Calculated properties

the AlH2(N(CH3)3) surface species on Ni(111) was studied in r2SCAN+rVV10//rev-vdW-DF2 (remark: the same calculation in rev-vdW-DF2 missed its lab check), where its formation energy relative to Al(s), CH4(g), NH3(g) and H2(g) equals 0.11 eV. O at the coincidence interface of Ru(0001) with Si-terminated 3C-SiC(111) (most stable interstitial site, one solute atom per 0.76 nm², matched at 4:3 surface cells, rotated by 30°, SiC strained by 1.4% and 1.4%) was studied in r2SCAN (remark: not checked against measurements; an idealized interface, with no sites tried inside the SiC), where its energy change on moving the solute from an interstitial site in bulk Ru to the segregation site equals -2.77 eV. Within LDA, wurtzite GaN with Y on 8.33% of the cation sites ((0001) film at -1% biaxial strain, one quasi-random Ga44Y4N48 cell) (remark: the same calculation in r2SCAN+rVV10 missed its lab check) is found to have an ε_xx^∞ (x ⊥ c) of 5.83 and an ε_∞ parallel to c of 6.06. Within ωB97M-V/SMD//B3LYP-D4, the H3O⁺-promoted hydrolysis of the Si–N bond of the Si3N4 model cluster Si(NH2)F2-NH2 in water (3 extra explicit H2O, [etchant] = 1 M, associative pathway) (remark: this method missed its lab check; in ωB97M-V/SMD it lies below a neighboring minimum, so is no barrier from that side) is found to have a free energy of the third activated complex (H transfer) relative to the sum of the individual reactant free energies at 25 °C of -28.0 kJ mol⁻¹. InGaZnO4 (space group R3m) with 6.25% Ti substitution on the Zn sublattice (7.7×10²⁰ cm⁻³) (Ga/Zn layer-ordered crystal, periodic neutral dopants, pristine r2SCAN cell, no SOC) was studied in LAK on r2SCAN geometries (remark: not checked against measurements), where its ratio of doped to pristine band group velocity at the Fermi level, with supercell folding corrected for equals 0.93, its band-unfolding weight on the Fermi surface equals 89 %, its fraction of the band's weight on titanium at the Fermi surface equals 6.1 % and its projection of the pristine host band onto the atom the dopant replaces, at the Fermi surface equals 0.5 %. wurtzite-type BeO with magnesium substituted on 41.7% of the cation sites (zero pressure, one Be28Mg20O48 SQS, single-domain state) was studied in PBEsol (remark: not checked against measurements), where its piezoelectric tensor element e33 equals 1.97 C/m², its piezoelectric tensor element e31 equals -0.50 C/m², its piezoelectric tensor element e15 equals -0.22 C/m² and its effective e31 of a clamped film equals -1.55 C/m². a random hcp Ti0.833Al0.167 alloy was studied in r2SCAN (remark: this method probably overstates the magnetism), where its mean magnetic moment of Ti equals 0.00 μB and its mean magnetic moment of Al equals 0.00 μB. Within transition-state theory on r2SCAN+rVV10, one Ar atom in amorphous Si4O5N2 (at one cell's bottleneck, in a ring of 6 Si, 3 N and 3 O atoms, centred 2.01 Å from the nearest atom of the undisturbed glass, closest contact Ar to O 2.62 Å) (remark: not checked against measurements; a learned potential made the glass; uncertain by an order of magnitude or more; a real film may be far more permeable) is found to have a log₁₀[P/(mol m⁻¹ s⁻¹ Pa⁻¹)] (that cell, dilute gas, 25 °C) of -43.4, a log₁₀[P/(mol m⁻¹ s⁻¹ Pa⁻¹)] (that cell, dilute gas, 200 °C) of -32.5, a log₁₀[P/(mol m⁻¹ s⁻¹ Pa⁻¹)] (that cell, dilute gas, 400 °C) of -27.0 and a log₁₀[P/(mol m⁻¹ s⁻¹ Pa⁻¹)] (that cell, dilute gas, 900 °C) of -21.4.